First-principles data

Within DD-PBE0 on HSE06 geometries, the Mg_Si defect in diamond cubic elemental silicon [Fd3̄m] (charge 0, spin 1, about C3v symmetry, nucleus: Si with 3 Si at 2.32 to 2.33 Å and 1 Mg at 2.61 Å, with the most spin, mean of 3 alike) is found to have a local spin population from Voronoi analysis of 0.261 electrons.